Computed values

| Crystal | Symmetry | Functional | Remark | Result |
|---|---|---|---|---|
| LiTlSb2 | Pmmm | r2SCAN+rVV10 | - | mass density 7.16 g cm⁻³; formation energy with respect to competing phases 48 meV atom⁻¹; atomization energy per atom 2.60 eV per atom; total DOS at the Fermi energy 0.26 per eV per atom |
| MgBe4S5 | Cmc21 | r²SCAN | - | static εr 7.3 |
| RbCuTe | Pmma | HSE06 | - | calculated band gap 1.99 eV |
| Zn2GeMo2O8 | P6_3cm | r2SCAN with independent particles and HSE06's gap, where absorption reaches 1 per μm | by direct transitions alone, 0.06 eV above the indirect gap | optical absorption edge taken at α = 1 μm⁻¹ 3.07 eV |
| Sr2CaMgSn2 | P4_2/nmc | r2SCAN+rVV10 | - | mass density 4.05 g cm⁻³; formation energy with respect to competing phases 28 meV atom⁻¹; atomization energy per atom 3.20 eV per atom |
| TiVW4 | P4/mmm | phonons alone in r2SCAN, at 300 K | - | electron mean free path λ at 300 K (r2SCAN) 9.5 nm |
| CsRb(BH4)2 | R-3m | r²SCAN | - | mass density 2.27 g cm⁻³; formation energy with respect to competing phases 2 meV atom⁻¹; atomization energy per atom 3.16 eV per atom |
| MgP4 | P21/c | r2SCAN+rVV10 with independent particles and HSE06's gap | - | independent-particle electronic dielectric constant 9.15; polarization anisotropy of the absorption onset 0.67 eV; maximum theoretical power conversion efficiency (PCE) of a solar absorber layer 500 nm thick 19.5 %; α at λ = 589 nm 2.34 per μm |